{"formula": "MnFe3", "sg": "I4/mmm", "xc": "r2SCAN", "reflectivity for light of wavelength 450 nm [%]": 45, "reflectivity for light of wavelength 550 nm [%]": 46, "reflectivity for light of wavelength 633 nm [%]": 47, "reflectivity for light of wavelength 650 nm [%]": 48}
{"formula": "HfPdPtIn", "sg": "F-43m", "xc": "r2SCAN", "volume-normalised absorption cross-section of a small spherical particle in water over 400–700 nm [μm²/μm³]": 20, "volume-normalised absorption cross-section of a small spherical particle in water over 700–1350 nm [μm²/μm³]": 5.7}
{"formula": "Ba4Ti3O10", "sg": "Fmm2", "xc": "r2SCAN", "mh* along c [m_e]": 3.3, "a-axis hole effective mass [m_e]": 3.4, "hole mass along the b-axis [m_e]": 25}
{"formula": "RbCoOs2O8", "sg": "C2/m", "xc": "HSE06", "calculated bandgap [eV]": 0.0}
{"formula": "Ba4SiP4", "sg": "P-43n", "xc": "r2SCAN+rVV10", "bulk elastic modulus [GPa]": 45}
{"formula": "CsNaPaS3", "sg": "P21/m", "xc": "r2SCAN+rVV10", "Pa–S nearest-neighbor distance [Å]": 2.64, "Na–S nearest-neighbor distance [Å]": 2.77, "Cs–S nearest-neighbor distance [Å]": 3.37}
{"formula": "Ta2NbRh3", "sg": "Pmma", "xc": "r2SCAN", "Ta 5d PDOS at EF (states/eV/Ta atom)": 0.94, "Nb 4d PDOS at EF (states/eV/Nb atom)": 1.03, "Rh 4d PDOS at EF (states/eV/Rh atom)": 0.39}
{"formula": "Au4In2SnBi", "sg": "Fmmm", "xc": "r2SCAN", "volume per atom [A^3/atom]": 24}
{"formula": "C9H10N4O3", "sg": "P-1", "xc": "r2SCAN+rVV10", "average QTAIM atomic volume of C [Å^3]": 9.1, "average QTAIM atomic volume of H [Å^3]": 4.5, "average QTAIM atomic volume of O [Å^3]": 16.1, "average QTAIM atomic volume of N [Å^3]": 13.5}
{"formula": "Sc2Cu2Sb", "sg": "P4/mbm", "xc": "r2SCAN", "occupation n_3d per Sc atom": 1.9, "Sc 3d-band center vs. EF (occupied states) [eV]": -1.90, "occupation n_3d per Cu atom": 9.7, "Cu 3d-band center vs. EF (occupied states) [eV]": -3.51, "occupation n_5s per Sb atom": 1.6, "Sb 5s-band center vs. EF (occupied states) [eV]": -10.14}
{"formula": "U2SiO8·2H2O", "sg": "Fddd", "xc": "r2SCAN + SOC", "r2SCAN gap with SOC [eV]": 2.03}
{"formula": "Cu2PtF6", "sg": "C2/c", "xc": "r2SCAN+rVV10", "volume dependence of the magnetic moment, ∂ln m/∂ln V": -0.08, "inverse volume compressibility [GPa]": 57.7}
{"formula": "YBiHgO4", "sg": "C2/m", "xc": "r2SCAN", "Hg–O nearest-neighbor distance [Å]": 1.98, "Bi–O nearest-neighbor distance [Å]": 2.27, "Y–O nearest-neighbor distance [Å]": 2.29}
{"formula": "K2U2O7", "sg": "P21/c", "xc": "r2SCAN", "C46 [GPa]": -11.6}
{"formula": "AgCu3Co4O12", "sg": "Im-3", "xc": "r2SCAN+U", "E_f [eV atom⁻¹]": -0.8}
{"formula": "Li2UF6", "sg": "P-31m", "xc": "r2SCAN+U", "volume per atom [A^3/atom]": 12}